bare TiN(100) slab, reaction ZnEt2 → ZnEt* + Et* (ZnEt2 = diethylzinc) at a full inhibitor layer of aniline (bound by aniline → C6H6N* + ½ H2; 4.5 per nm²), less one molecule per cell,, surface cell area 1.78 nm² | optB88-vdW//r2SCAN+rVV10 (remark: not checked against measurements) | transition-state energy (relative to the separated reactants): -0.26 eV | shift of the transition-state energy by the inhibitor (inhibited less uninhibited surface, each at its best site): -0.42 eV | reaction energy (from the separated reactants to the adsorbed products): -0.66 eV
pristine W(110), reaction Hf(NMe2)4 → Hf(NMe2)3* + NMe2* (Hf(NMe2)4 = tetrakis(dimethylamido)hafnium) at a full inhibitor layer of (dimethylamino)dimethyl(3,3,3-trifluoropropyl)silane (bound by SiMe2(C2H4CF3)(NMe2) → SiC6H13NF3* + CH3*; 1.3 per nm²), surface cell area 1.48 nm² | rev-vdW-DF2//r2SCAN+rVV10 (remark: not checked against measurements; the inhibitors move aside, over an unknown barrier) | reaction energy (from the separated reactants to the adsorbed products): -0.36 eV
bare Cu(111), reaction [C5H7O2]* + Ru(PhEt)(Et-chd) → [C5H7O2]Ru(PhEt)* + Et-chd (Ru(PhEt)(Et-chd) = (1-ethyl-1,4-cyclohexadiene)(ethylbenzene)ruthenium) at a full inhibitor layer of acetylacetone (enol) (bound by Hacac → C5H7O2* + ½ H2; 2.7 per nm²), less one molecule per cell,, 1.48 nm² cell, gas at 10 Pa | transition-state theory on rev-vdW-DF2//r2SCAN+rVV10 (remark: not checked against measurements; from a constrained structure, not a true saddle; the constraint may raise the top; the true top may be higher; with estimated vibrations) | Arrhenius activation energy of the reaction from the adsorbed state (250 °C): 1.65 eV | log10 of the rate constant of the reaction from the adsorbed state in s⁻¹ (250 °C): 0.0 | log10 of the reaction probability per collision (250 °C): -10.8
unpassivated (010)-oriented NiSi (Pnma axes, with b the smallest lattice constant), reaction Ru(tmm)(CO)3 → Ru(tmm)(CO)2* + CO* (Ru(tmm)(CO)3 = tricarbonyl(trimethylenemethane)ruthenium) at a full inhibitor layer of butanethiol (bound by BuSH → C4H9S* + H*; 4.4 per nm²), less one molecule per cell,, cell footprint 1.13 nm², gas pressure set to 10 Pa | transition-state theory on rev-vdW-DF2//r2SCAN+rVV10 (remark: not checked against measurements; the product can fall back, so it assumes a further step that takes 1 s; the reference layer relaxed to a lower form; the slab has a lower form; with estimated vibrations) | log10 of the net rate per site in s⁻¹, ignoring competing reactions (150 °C): -28.8 | log10 of the net rate per site in s⁻¹, ignoring competing reactions (250 °C): -23.9 | log10 of the net rate per site in s⁻¹, ignoring competing reactions (350 °C): -21.5
amorphous WO3 with 4.1 OH per nm² (a model of tungsten's native oxide), reaction [C2H5O]* + MoCl5 → Cl* + [C2H5O]MoCl4 at a full inhibitor layer of ethanol (bound by EtOH + OH* → C2H5O* + H2O; 3.4 per nm²), less one molecule per cell,, 1.46 nm² cell | rev-vdW-DF2//r2SCAN+rVV10 (remark: not checked against measurements; a higher saddle may lie on the way; a lower path may exist; an unconfirmed saddle; one patch of a glass that a learned potential made) | transition-state energy (relative to the separated reactants): 0.91 eV | activation barrier (from the adsorbed state): 1.77 eV
copper native-oxide model Cu2O(100) (5.6 bridging OH nm⁻²) with the O-MoOF3* formed by O-H* + MoOF4 → O-MoOF3* + HF, reaction MoOF3* + H2 → MoHOF2* + HF, cell footprint 1.43 nm², gas pressure set to 10 Pa | transition-state theory on optB88-vdW//r2SCAN+rVV10 (remark: not checked against measurements; the precursor's own reaction is doubtful) | Arrhenius activation energy of the reaction from the adsorbed state (250 °C): 1.12 eV | log10 of the rate constant of the reaction from the adsorbed state in s⁻¹ (250 °C): -0.7 | log10 of the reverse rate constant in s⁻¹ (250 °C): 11.6 | Arrhenius activation energy of desorption of the gaseous product (250 °C): 0.43 eV | log10 of the rate constant of desorption of the gaseous product in s⁻¹ (250 °C): 11.1 | log10 of the reaction probability per collision (250 °C): -13.9
methylated amorphous SiO2 (a model of SiOCH), with 2.8 Si-CH3 and 1.4 OH per nm², reaction Ru(tmm)(CO)3 → Ru(tmm)(CO)2* + CO (Ru(tmm)(CO)3 = tricarbonyl(trimethylenemethane)ruthenium) at a full inhibitor layer of (3-aminopropyl)triethoxysilane (bound by APTES + H* → SiC7H18NO2* + C2H6O; 0.7 per nm²), 1.45 nm² cell, gas at 10 Pa | transition-state theory on HSE06-D3(BJ)//r2SCAN+rVV10 (remark: not checked against measurements; one patch of a glass that a learned potential made; the slab may have a lower form; with estimated vibrations) | log10 of the net rate per site in s⁻¹, ignoring competing reactions (150 °C): -16.1 | log10 of the net rate per site in s⁻¹, ignoring competing reactions (250 °C): -13.1 | log10 of the net rate per site in s⁻¹, ignoring competing reactions (350 °C): -11.1
a-HfO2 with a surface OH coverage of 6.7 per nm², reaction O-H* + SiH3(nBu) → O-SiH2(nBu)* + H2 (SiH3(nBu) = butylsilane), cell footprint 1.19 nm², gas pressure set to 10 Pa | transition-state theory on optB88-vdW//r2SCAN+rVV10 (remark: r2SCAN+rVV10 missed its lab check on sticking probabilities; a lower path may exist; one patch of a glass that a learned potential made) | Arrhenius activation energy of the reaction from the adsorbed state (250 °C): 1.27 eV | log10 of the rate constant of the reaction from the adsorbed state in s⁻¹ (250 °C): -1.4 | log10 of the reverse rate constant in s⁻¹ (250 °C): -8.0 | log10 of the reaction probability per collision (250 °C): -10.4
Si(100)-(2×1) with H-Si-Si-H surface dimers (one H per dimer atom), reaction Si-H* + MoOCl4 → Si-(MoOCl4·H)*, cell footprint 1.18 nm², gas pressure set to 10 Pa | transition-state theory on r2SCAN+rVV10 (remark: this method missed its lab check on sticking probabilities; a higher saddle may lie on the way; an electron probably moves on adsorption; with estimated vibrations) | log10 of the prefactor of the reaction from the adsorbed state in s⁻¹ (250 °C): 12.2 | log10 of the rate constant of the reaction from the adsorbed state in s⁻¹ (250 °C): 6.0
Ru(0001) with O adatoms occupying 25% of the hcp hollow sites in a (2×2) array, reaction Ru(EtCp)2 → C14H17Ru* + H* (by C-H scission, on the surface's metal atoms; Ru(EtCp)2 = bis(ethylcyclopentadienyl)ruthenium) at a full inhibitor layer of aniline (bound by aniline → C6H6N* + ½ H2; 4.0 per nm²), less one molecule per cell,, surface cell area 1.76 nm² | r2SCAN+rVV10 | reacting C-H distance at the transition state: 1.63 Å | reacting H-Ru distance at the transition state: 1.71 Å | reacting C-Ru distance at the transition state: 2.19 Å
pristine Co(0001), reaction [C4H9S]* + CoCp2 → C5H5* + [C4H9S]Co(C5H5) (CoCp2 = bis(cyclopentadienyl)cobalt) at a full inhibitor layer of butanethiol (bound by BuSH → C4H9S* + ½ H2; 6.1 per nm²), less one molecule per cell,, cell footprint 1.47 nm², gas pressure set to 10 Pa | transition-state theory on optB88-vdW//r2SCAN+rVV10 (remark: not checked against measurements; a structure isn't fully relaxed; an inhibitor lifts off the surface, over an unknown barrier; from a constrained structure, not a true saddle; its electronic state is in doubt; the final products' energy is unknown; with estimated vibrations) | log10 of the net rate per site in s⁻¹, ignoring competing reactions (150 °C): -24.6 | log10 of the net rate per site in s⁻¹, ignoring competing reactions (250 °C): -20.1 | log10 of the net rate per site in s⁻¹, ignoring competing reactions (350 °C): -17.1
NH2/NH-terminated amorphous Si3N4 (4.3 NH2/nm², 4.3 NH/nm²), reaction C8H18O3P* + H* → C8H18 + HO3P* at a full inhibitor layer of octylphosphonic acid (bound by OctPO3H2 + NH2* → PC8H18O3* + NH3; 4.3 per nm²), surface cell area 1.16 nm² | rev-vdW-DF2//r2SCAN+rVV10 (remark: r2SCAN+rVV10 missed its lab check on layers' densities and losses; its edge-sharing tetrahedra may be unusually reactive; one patch of a glass that a learned potential made; the slab has a lower form) | activation barrier: 2.78 eV
bare cubic TaN(100), distorted, inhibitor layer of 3-hexyne (bound by hexyne → C6H9* + ½ H2), 1.54 nm² cell, 0.6 molecules per nm² | r2SCAN+rVV10 (remark: its electronic state is in doubt) | work function: 3.34 eV
bare CoSi2(111) slab with a Si-Co-Si top trilayer, reaction [C5H14NSi]* + Ru(tmm)(CO)3 → [C5H14NSi]Ru(tmm)(CO)2* + CO (Ru(tmm)(CO)3 = tricarbonyl(trimethylenemethane)ruthenium) at a full inhibitor layer of (dimethylamino)trimethylsilane (bound by SiMe3(NMe2) → SiC5H14N* + H*; 2.7 per nm²), less one molecule per cell,, cell footprint 1.10 nm², gas pressure set to 10 Pa | transition-state theory on rev-vdW-DF2//r2SCAN+rVV10 (remark: not checked against measurements; from a constrained structure, not a true saddle; with estimated vibrations) | log10 of the rate constant of the reaction from the adsorbed state in s⁻¹ (250 °C): -16.9
bare Mo(110), reaction [C8H17O3P]H* + MoCl5 → [C8H17O3P]MoCl4* + HCl at a full inhibitor layer of octylphosphonic acid (bound by OctPO3H2 → PC8H18O3* + ½ H2; 5.9 per nm²), less one molecule per cell,, 1.54 nm² cell | r2SCAN+rVV10 (remark: not checked against measurements; a higher saddle may lie on the way; from a constrained structure, not a true saddle; the adsorbed precursor is ionized, so this holds only at about one per cell; the reference layer relaxed to a lower form) | activation barrier (from the adsorbed state): 1.01 eV
model of the native oxide film on cobalt, wurtzite CoO(0001) with bridging OH at a surface density of 5.7 nm⁻², MoO2Cl2 adsorbed on a full inhibitor layer of butylphosphonic acid (bound by BuPO3H2 → PC4H10O3* + H*; 2.8 per nm²), surface cell area 1.40 nm² | r2SCAN+rVV10 (remark: not checked against measurements; includes a rearrangement of the surface) | molecular adsorption energy (negative if bound): -1.14 eV